Calculated properties

| compound | system | functional | remark | log10 of the defect diffusion coefficient in cm²/s at 100 °C, with the Fermi level at the CBM and trapping at charge -1 | log10 of the defect diffusion coefficient in cm²/s at 200 °C, with the Fermi level at the CBM and trapping at charge -1 | log10 of the defect diffusion coefficient in cm²/s at 300 °C, with the Fermi level at the CBM and trapping at charge -1 | log10 of the defect diffusion coefficient in cm²/s at 400 °C, with the Fermi level at the CBM and trapping at charge -1 |
|---|---|---|---|---|---|---|---|
| H interstitial in amorphous InGaZnO4 | 168-atom sample no. 5 | DD-PBE0 + transition-state theory with r2SCAN prefactors | a learned potential made the glass; the activation energy is too high, to judge by measurements | -22.0 | -17.8 | -15.0 | -13.1 |